## Ag2Ga2Se3Te (space group #5), neutral missing silver atom (V_Ag)
r²SCAN+rVV10 results
ΔM_tot per vacancy: 0.00 μB

## Ca2InN (space group #63), neutral missing indium atom (V_In)
PBEsol results
ΔM_tot per vacancy: 0.00 μB

## AuN4Ti5 (space group #194), neutral missing nitrogen atom (V_N)
r²SCAN results
ΔM_tot per vacancy: 0.00 μB

## Cd3Ga2Te6 (space group #5), neutral missing tellurium atom (V_Te)
r²SCAN+rVV10 results
ΔM_tot per vacancy: 0.00 μB

## CsSe3Te (space group #14), neutral missing selenium atom (V_Se)
r²SCAN results
ΔM_tot per vacancy: 0.00 μB

## rock-salt thorium nitride, neutral missing nitrogen atom (V_N)
PBEsol results
ΔM_tot per vacancy: 0.00 μB

## Pt3Rh7 (space group #12), neutral missing platinum atom (V_Pt)
r²SCAN results
ΔM_tot per vacancy: 0.00 μB

## Sr4ZrN4 (space group P-1), neutral N vacancy
r²SCAN results
remark: unsure
ΔM_tot per vacancy: 0.00 μB

## Al2CN2Ti5 (space group #160), neutral missing nitrogen atom (V_N)
r²SCAN results
ΔM_tot per vacancy: 0.00 μB

## AgLa2N (space group #63), neutral missing nitrogen atom (V_N)
r²SCAN results
ΔM_tot per vacancy: 1.8 μB

## Ag16Ca6N (space group #229), neutral missing nitrogen atom (V_N)
r²SCAN results
ΔM_tot per vacancy: 0.00 μB

## GeInPt2Sr (space group #129), neutral missing indium atom (V_In)
r²SCAN results
ΔM_tot per vacancy: 0.00 μB

## Cu2GeS2Te (space group #44), neutral missing copper atom (V_Cu)
r²SCAN results
ΔM_tot per vacancy: 0.00 μB

## Ag8CaZn4 (space group #139), neutral missing calcium atom (V_Ca)
PBEsol results
ΔM_tot per vacancy: 0.00 μB

## Ti2Ir6B (space group Fm-3m), neutral Ti vacancy
r²SCAN results
ΔM_tot per vacancy: 0.00 μB

## Al3Pd2U (space group #191), neutral missing aluminum atom (V_Al)
r²SCAN results
ΔM_tot per vacancy: 0.00 μB